First-principles data

Compound & System & Theory & Remark & Result \\
\hline
m-ZrO$_{2}$(-111), clean surface & top Zr atom (originally bonded to 6 O) carrying 4 OiPr (the surface has 4 H on its O atoms), 1.33 nm² supercell & r2SCAN+rVV10 & a state may be metastable & Bader atomic charge of Zr 2.67 e; total Bader charge of the ligands -2.72 e; displacement of the Zr atom away from the surface 1.93 Å; minimum Zr-surface bond length 2.01 Å; no. of Zr-surface bonds left 2 \\
H interstitial in an amorphous In-Sn mixed oxide (In:Sn = 1:1 by moles of metal) & +1 charge state, OH with O bonded to In×3 (2.17/2.17/2.54 Å), d(H···O) = 1.69 Å to the next O & r2SCAN & a learned potential made the glass; this method's wavenumbers just missed their lab check & ν_O-H (harmonic) 3290 cm^-1; O–H distance 0.986 Å; Bader charge of H 0.60 e \\